DFT results

triclinic copper(II) metavanadate, temperature: 300 by Boltzmann equation in PET-OMat, on a structure that the potential relaxed and DFT didn't (remark: without scattering by spins) => BTE-calculated LTC along the b axis at 300 K using a machine-learning force field (MLFF) 3.76 W/m-K, κ_L,c(300 K) from MLIP + phonon BTE 3.48 W/m-K
AlVO3 in R-3, temperature: 300 by Boltzmann equation in PET-OMat, on a structure that the potential relaxed and DFT didn't (remark: without scattering by spins) => BTE-calculated LTC along the b axis at 300 K using a machine-learning force field (MLFF) 16.12 W/m-K, κ_L,c(300 K) from MLIP + phonon BTE 19.18 W/m-K
CaV2(AsO4)2F2 in C2, temperature: 300 by Boltzmann equation in PET-OMat, on a structure that the potential relaxed and DFT didn't (remark: without scattering by spins) => BTE-calculated LTC along the b axis at 300 K using a machine-learning force field (MLFF) 2.59 W/m-K, κ_L,c(300 K) from MLIP + phonon BTE 1.84 W/m-K
calcium copper selenite in C2/c, temperature: 300 by Boltzmann equation in PET-OMat, on a structure that the potential relaxed and DFT didn't (remark: without scattering by spins) => BTE-calculated LTC along the b axis at 300 K using a machine-learning force field (MLFF) 2.78 W/m-K, κ_L,c(300 K) from MLIP + phonon BTE 2.03 W/m-K
MgNiSi2O6 in C2/c, temperature: 300 by Boltzmann equation in PET-OMat, on a structure that the potential relaxed and DFT didn't (remark: without scattering by spins) => BTE-calculated LTC along the b axis at 300 K using a machine-learning force field (MLFF) 8.58 W/m-K, κ_L,c(300 K) from MLIP + phonon BTE 12.22 W/m-K
V2Si2O7 in P-1, temperature: 300 by Boltzmann equation in PET-OMat, on a structure that the potential relaxed and DFT didn't (remark: without scattering by spins) => BTE-calculated LTC along the b axis at 300 K using a machine-learning force field (MLFF) 7.16 W/m-K, κ_L,c(300 K) from MLIP + phonon BTE 9.45 W/m-K
In3VO6 in R-3, temperature: 300 by Boltzmann equation in PET-OMat, on a structure that the potential relaxed and DFT didn't (remark: without scattering by spins) => BTE-calculated LTC along the b axis at 300 K using a machine-learning force field (MLFF) 7.98 W/m-K, κ_L,c(300 K) from MLIP + phonon BTE 6.32 W/m-K